Calculated properties

[r2SCAN] WCu5 (space group P-62m) (remark: doubtful): intraband plasma energy for polarisation parallel to the c axis = 3.154 eV
[PBEsol] Mg3Zr (space group P4/mmm) (remark: doubtful): intraband plasma energy for polarisation parallel to the c axis = 2.868 eV
[SG4] PtAl3 (space group P-3m1) (remark: doubtful): intraband plasma energy for polarisation parallel to the c axis = 6.520 eV
[r2SCAN] Hf2CS (space group R-3m) (remark: doubtful): intraband plasma energy for polarisation parallel to the c axis = 1.602 eV, c-axis resistivity–mean free path product = 78.65 10⁻¹⁶ Ω m²
[r2SCAN] BaAlIn3 (space group I4mm), using the BaMgIn3 cell parameters (remark: doubtful): intraband plasma energy for polarisation parallel to the c axis = 2.247 eV
[r2SCAN] Nb3Rh2Pt (space group P4/mmm) (remark: doubtful): intraband plasma energy for polarisation parallel to the c axis = 6.221 eV
[PBEsol] Sr2ZnAl (space group R3m) (remark: doubtful): intraband plasma energy for polarisation parallel to the c axis = 3.604 eV
[r2SCAN] In2GaTe3 (space group P-3m1), +1% equibiaxial strain in (0001) (remark: doubtful): intraband plasma energy for polarisation parallel to the c axis = 4.991 eV, energy difference ΔE with respect to the unstrained lattice = 1.222 meV per atom
[r2SCAN] BaLaPd2Ga2 (space group P-3m1) (remark: doubtful): intraband plasma energy for polarisation parallel to the c axis = 3.237 eV
[PBEsol] RuCoNiAl3 (space group P4mm), -2% equibiaxial strain in (001) (remark: doubtful): intraband plasma energy for polarisation parallel to the c axis = 3.513 eV
[r2SCAN] La3Al (space group I4/mmm) (remark: doubtful): intraband plasma energy for polarisation parallel to the c axis = 4.156 eV
[r2SCAN] Sr2SnAgN (space group P4/mmm) (remark: doubtful): intraband plasma energy for polarisation parallel to the c axis = 4.565 eV
[r2SCAN] ordered NbAs0.5P0.5 (space group R3m) (remark: doubtful): intraband plasma energy for polarisation parallel to the c axis = 6.181 eV, c-axis resistivity–mean free path product = 6.567 10⁻¹⁶ Ω m²
[r2SCAN] ordered Ba0.5Sr0.5AgGa (space group P-3m1) (remark: doubtful): intraband plasma energy for polarisation parallel to the c axis = 2.915 eV
[PBEsol] TiRh2Zn (space group Pmmm): intraband plasma energy for polarisation parallel to the c axis = 1.106 eV, orientationally averaged ρλ figure of merit = 38.56 10⁻¹⁶ Ω m², ρ0λ within the basal plane = 28.77 10⁻¹⁶ Ω m², c-axis resistivity–mean free path product = 120.7 10⁻¹⁶ Ω m², Poisson's ratio (Hill) = 0.332, longitudinal sound speed in the polycrystalline material = 5.719 km s⁻¹
[PBEsol] W3Rh2Pt (space group P4/mmm) (remark: doubtful): intraband plasma energy for polarisation parallel to the c axis = 4.511 eV
[r2SCAN] CaAuSi3 (space group I4mm), using the CaCuSi3 cell parameters (remark: doubtful): intraband plasma energy for polarisation parallel to the c axis = 3.058 eV, c-axis resistivity–mean free path product = 42.85 10⁻¹⁶ Ω m²
[PBEsol] TiNbSi (space group I4mm): intraband plasma energy for polarisation parallel to the c axis = 4.345 eV, orientationally averaged ρλ figure of merit = 11.52 10⁻¹⁶ Ω m², ρ0λ within the basal plane = 13.89 10⁻¹⁶ Ω m², c-axis resistivity–mean free path product = 8.580 10⁻¹⁶ Ω m², Poisson's ratio (Hill) = 0.291, longitudinal sound speed in the polycrystalline material = 6.803 km s⁻¹
[r2SCAN] ScHfCu4 (space group P4/mmm), using the ScHfAu4 cell parameters (remark: doubtful): intraband plasma energy for polarisation parallel to the c axis = 2.159 eV, c-axis resistivity–mean free path product = 64.95 10⁻¹⁶ Ω m²
[r2SCAN] Cu2AgAl3 (space group P4/mmm) (remark: doubtful): intraband plasma energy for polarisation parallel to the c axis = 7.340 eV, c-axis resistivity–mean free path product = 9.686 10⁻¹⁶ Ω m²
[PBEsol] Ti2PtN (space group R-3m), using the Ti2RhN cell parameters (remark: doubtful): intraband plasma energy for polarisation parallel to the c axis = 2.199 eV
[PBEsol] NbSiAs (space group P4/nmm) (remark: doubtful): intraband plasma energy for polarisation parallel to the c axis = 1.865 eV, c-axis resistivity–mean free path product = 62.83 10⁻¹⁶ Ω m²
[PBEsol] HfTi2Zn (space group P4/mmm): intraband plasma energy for polarisation parallel to the c axis = 3.072 eV, orientationally averaged ρλ figure of merit = 9.277 10⁻¹⁶ Ω m², ρ0λ within the basal plane = 7.621 10⁻¹⁶ Ω m², c-axis resistivity–mean free path product = 16.41 10⁻¹⁶ Ω m², Poisson's ratio (Hill) = 0.315, longitudinal sound speed in the polycrystalline material = 4.675 km s⁻¹
[PBEsol] TiNi2Cu (space group I-4m2) (remark: doubtful): intraband plasma energy for polarisation parallel to the c axis = 3.394 eV